Compound, Symmetry, System, Functional, Result, experiment
TmPtScO5, P3m1, -, DFT (r2SCAN), crystal density 8.54 g cm⁻³; energy relative to competing phases 176 meV per atom, -
Ga₃Cd₂P₃Se₂, C2, -, r2SCAN+rVV10, crystal density 4.93 g cm⁻³; energy relative to competing phases 80 meV per atom; cohesive energy 3.30 eV atom⁻¹, -
Hf2O3Se, P21/m, -, r2SCAN+rVV10, crystal density 9.34 g cm⁻³; energy relative to competing phases 50 meV per atom; cohesive energy 7.34 eV atom⁻¹, -
VBSeS₃, C2/m, -, r2SCAN+rVV10, crystal density 3.45 g cm⁻³; energy relative to competing phases 60 meV per atom; cohesive energy 4.52 eV atom⁻¹; density of states at the Fermi level 0.23 per eV per atom, -
strontium cobalt aluminum germanide (SrCo₄Al₂Ge₂), P4/mmm, -, DFT (r2SCAN), crystal density 6.51 g cm⁻³; cohesive energy 4.32 eV atom⁻¹; density of states at the Fermi level 0.394 per eV per atom, -
Nb5Fe3, C2/m, -, DFT (r2SCAN), crystal density 8.27 g cm⁻³; energy relative to competing phases 161 meV per atom; cohesive energy 5.63 eV atom⁻¹; density of states at the Fermi level 0.96 per eV per atom, -
AlAgCrWVTa, P3m1, -, DFT (r2SCAN), crystal density 10.59 g cm⁻³; energy relative to competing phases 52 meV per atom; cohesive energy 5.20 eV atom⁻¹; density of states at the Fermi level 0.25 per eV per atom, -
Mg₂MnAl₂V₃O₁₉P₄HF, Pm, -, r2SCAN+U, crystal density 3.20 g cm⁻³, -
YCrNbO7, R3m, -, r2SCAN+rVV10, crystal density 3.62 g cm⁻³; energy relative to competing phases 210 meV per atom; cohesive energy 6.08 eV atom⁻¹, -
Cu5NbO4, Immm, -, DFT (r2SCAN), crystal density 6.75 g cm⁻³; energy relative to competing phases 265 meV per atom; cohesive energy 4.70 eV atom⁻¹; density of states at the Fermi level 0.35 per eV per atom, -
TiGe₂N₄, P3̄m1, -, DFT (r2SCAN), crystal density 5.16 g cm⁻³; cohesive energy 5.14 eV atom⁻¹, -
Ba2LaAg2, P4/mmm, -, DFT (r2SCAN), crystal density 5.31 g cm⁻³; energy relative to competing phases 115 meV per atom; cohesive energy 2.85 eV atom⁻¹; density of states at the Fermi level 1.02 per eV per atom, -
copper molybdenum telluride (Cu₂Mo₂Te₅), P1, -, r2SCAN+rVV10, crystal density 7.39 g cm⁻³; energy relative to competing phases 18 meV per atom; cohesive energy 3.85 eV atom⁻¹; density of states at the Fermi level 0.09 per eV per atom, -
Zr3TiN4, R-3m, -, DFT (r2SCAN), crystal density 6.86 g cm⁻³; energy relative to competing phases 48 meV per atom; cohesive energy 7.02 eV atom⁻¹; density of states at the Fermi level 0.34 per eV per atom, -
ruthenium tungsten oxide (Ru₂WO₇), P2₁, -, r2SCAN+rVV10, crystal density 7.58 g cm⁻³; cohesive energy 5.80 eV atom⁻¹, -
potassium copper cobalt sulfide (K₂Cu₄Co₂S₅), I4/mmm, -, DFT (r2SCAN), crystal density 4.39 g cm⁻³; energy relative to competing phases 42 meV per atom; cohesive energy 3.79 eV atom⁻¹; density of states at the Fermi level 0.41 per eV per atom, -
gold aluminum sulfide (AuAl₃S₅), P3m1, spin polarization neglected, r2SCAN+rVV10, crystal density 4.26 g cm⁻³; cohesive energy 4.38 eV atom⁻¹, -
Cr₂TiGeC₂, P6₃/mmc, -, DFT (r2SCAN), crystal density 6.09 g cm⁻³; energy relative to competing phases -41 meV per atom; density of states at the Fermi level 0.38 per eV per atom, -
nickel titanium niobium nitride (NiTi₂NbN₅), Cm, -, DFT (r2SCAN), crystal density 5.41 g cm⁻³; energy relative to competing phases 106 meV per atom; cohesive energy 6.03 eV atom⁻¹, -
Cu₂KCl₄F, P2₁/c, -, DFT (r2SCAN), crystal density 3.00 g cm⁻³; energy relative to competing phases 24 meV per atom; cohesive energy 3.17 eV atom⁻¹, -
Sb₃S₄, P4/mmm, -, r2SCAN+rVV10, crystal density 4.95 g cm⁻³; energy relative to competing phases 286 meV per atom; cohesive energy 2.97 eV atom⁻¹; density of states at the Fermi level 0.35 per eV per atom, -
TaAuSbS₅, C2/m, -, r2SCAN+rVV10, crystal density 5.88 g cm⁻³; energy relative to competing phases 29 meV per atom; cohesive energy 4.35 eV atom⁻¹, -
LaHfO₆As, P1̄, -, r2SCAN+rVV10, crystal density 6.76 g cm⁻³; energy relative to competing phases 169 meV per atom; cohesive energy 6.35 eV atom⁻¹, -
pyrope garnet Al₂Mg₃Si₃O₁₂, -, -, DFT (r2SCAN), crystal density 3.57 g cm⁻³; energy relative to competing phases 17 meV per atom; cohesive energy 6.13 eV atom⁻¹, "density = 3.582 g/cm³ (pyrope, single crystal, at 1 atm)"